P6322 CaTa4O11(10-12) on P63/mmc WS2(0001) by r2SCAN+rVV10 with HSE06 band edges -> VBO (CaTa4O11 relative to WS2) -1.77 eV, CBO (CaTa4O11 relative to WS2) 1.68 eV
tantalum chromium germanide Ta2Cr3Ge (space group Cmcm, #63) by r²SCAN -> magnetization M 0.00 μ_B/atom
cubic NdMg2 (110)/cubic BP (110) interface by r2SCAN+rVV10 -> shortest film–substrate distance 2.32 angstrom, interface dipole potential -1.89 eV
potassium beryllium arsenide KBeAs (space group Pnma, #62) by r²SCAN -> bulk elastic modulus 27 GPa